Computed values

We ran r²SCAN+rVV10 on VPdCuP2 (Pnma) (remark: the magnetic order is undecided) and found that its maximum local moment m_max is 0.58 μB, its Js is 0.10 T, its absolute DOS spin polarization at EF is 27 % and its energy of the lowest non-ferromagnetic order relative to the ferromagnetic state is 2 meV per magnetic atom.

We ran r2SCAN on RhAgTe2 (R3m, No. 160) and found that its magnetic moment per atom is 0.00 Bohr magnetons per atom.

We ran r2SCAN on Sr2Ge2Si (P2_1/m, No. 11) and found that its magnetic moment per atom is 0.00 Bohr magnetons per atom.

When MnN (F-43m, No. 216) (double counting: fixed, bands: pbesol, kelvin: 600) is calculated with PBEsol+DMFT at 600 K with a fixed double counting, the minimum of the magnetic-ion character at the VBM and at the CBM (DMFT, 0 if gapless or if the gap is set by a wide band) is 0.00 % and the mean long-time local moment on manganese in dynamical mean-field theory is 2.56 μB.

We ran r²SCAN+U+rVV10 on SnHfCoO6 (P-31c, No. 163) and found that its maximum local moment m_max is 0.94 μB, its Js is 0.00 T and its energy of the lowest non-ferromagnetic order relative to the ferromagnetic state is -1 meV per magnetic atom.

We ran r²SCAN+U on stoiberite (V2Cu5O10) and found that its calculated minimum vertical gap between the valence and conduction bands is 1.52 eV.

We ran HSE06 on AlSbO4 (Cmmm, No. 65) and found that its calculated band gap is 3.82 eV.

We ran r2SCAN on Sc2TaWFe8 (P3m1) and found that its magnetic moment per atom is 1.34 Bohr magnetons per atom.

We ran HSE06+TS (on r²SCAN+rVV10's structures, with its gain from restacking) on Sn4YCsS10 (P-1, No. 2) (scheme: MBD-FI, parts: layers) and found that its exfoliation energy from HSE06 with the Tkatchenko–Scheffler correction is 20.4 meV/Å².

We ran PBEsol on W2V3C3 (I4/mmm, No. 139) and found that its formation energy per atom is -0.34 eV atom⁻¹.

When Al6ON3 (P1) is calculated with r2SCAN (remark: the magnetic order is undecided), the maximum local moment m_max is 0.07 μB, the Js is 0.09 T and the absolute DOS spin polarization at EF is 14 %.

We ran r2SCAN on SnGe7P16 (Pm, No. 6) and found that its cell volume per atom is 23.0 Å³/atom.

When ZnMoO3 (R-3c) is calculated with r²SCAN+U, the K0 is 208 GPa.

We ran r2SCAN on CuHf2Si3 (Pmmn, No. 59) and found that its magnetic moment per atom is 0.00 Bohr magnetons per atom.

We ran r²SCAN+DMFT at 600 K on GdCu2O4 (C2/c) and found that its minimum of the magnetic-ion character at the VBM and at the CBM (DMFT, 0 if gapless or if the gap is set by a wide band) is 7 %.

We ran r2SCAN on In2FeTe4 (Cm, No. 8) and found that its rigidity modulus is 14 GPa and its modulus of elasticity is 34 GPa.

When Ni3CoSi2 (Pmn2_1, No. 31) is calculated with r2SCAN, the K0 is 218 GPa.

We ran r2SCAN on Al4Ni9Ta3 (Pm-3m, No. 221) and found that its cell volume per atom is 12.7 Å³/atom.

When PtRh2La3 (P6_3/mcm, No. 193) is calculated with r2SCAN, the formation energy per atom is -0.82 eV atom⁻¹.

We ran r²SCAN+U on LaV3O6 (P63) (remark: the magnetic order is undecided) and found that its maximum local moment m_max is 1.54 μB, its Js is 0.00 T and its energy of the lowest non-ferromagnetic order relative to the ferromagnetic state is -12 meV per magnetic atom.

We ran r²SCAN+U on NiAlO2 (C222) and found that its magnetic moment per atom is 0.00 Bohr magnetons per atom.

When CuAg2AsS4 (I-42m, No. 121) is calculated with HSE06, the calculated minimum vertical gap between the valence and conduction bands is 1.02 eV.

We ran GW (G0W0 from r²SCAN) on ZnLiP (F-43m, No. 216) (start: r²SCAN) and found that its calculated band gap is 2.15 eV. When it is measured, the band gap is 2.04 eV (direct).

When SnInV4Nb2 (Amm2, No. 38) is calculated with r2SCAN, the K0 is 129 GPa.